| Crystal | Symmetry | Method | Lowest optical phonon at the zone centre (negative if imaginary) [cm⁻¹] |
|---|---|---|---|
| orthorhombic WMoO6 | No. 31 | rVV10 | 42.49 |
| orthorhombic ZrTiGe2Si2 | No. 22 | PET-OMAD-S (machine-learned potential) | 116.4 |
| CdMnTe2 | P-3m1 | PET-OMat-S (machine-learned potential) | 57.92 |
| orthorhombic YSc5N6 | No. 65 | PET-MAD-S 1.6 (machine-learned potential) | 175.0 |
| Ru3Cu | P-6m2 | PBE | 99.02 |
| monoclinic TiTa2W3 | No. 10 | PET-OMAD-S (machine-learned potential) | 79.28 |
| HfZrN2 | Pmmn | PBEsol | 140.5 |
| Cu2InAlO4 | P-3m1 | PBEsol | 50.88 |
| monoclinic YNbO4 | No. 4 | SevenNet-0 (machine-learned potential) | 75.35 |
| orthorhombic TaNbN2 | No. 26 | PET-OMAD-S (machine-learned potential) | 87.63 |
| rhombohedral BeHg2Zn2Te5 | No. 160 | PBE | 17.51 |
| orthorhombic Cu2NiSn | No. 31 | MACE-MPA-0 (machine-learned potential) | 85.97 |
| orthorhombic CdPdO2 | No. 53 | PBE | -41.56 |
| Ta2B | Pbcn | PET-OMat-S (machine-learned potential) | 58.35 |
| WRuO4 | Cmmm | PBE | 131.4 |
| orthorhombic Y2Al2GeSi | No. 38 | SevenNet-0 (machine-learned potential) | 99.02 |
| HfPtSi2 | Pmn21 | PET-OMat-S (machine-learned potential) | 73.10 |
| monoclinic MgIn2Sb | No. 8 | SevenNet-0 (machine-learned potential) | 42.63 |
| anti-Ruddlesden-Popper Sr4Sb2O | No. 139 | MACE-MPA-0 (machine-learned potential) | 63.96 |
| trigonal Fe3Co2Ni | No. 164 | PBE | 85.46 |
| NiCuAl3 | P-3m1 | EAM (force field) | 47.76 |
| orthorhombic HfTiN | No. 65 | PBEsol | 53.78 |
| rhombohedral InSbSe3 | No. 160 | PBE+D3(BJ) | 47.90 |
| Mg2MnB6 | C2/m | PET-OMat-S (machine-learned potential) | 213.5 |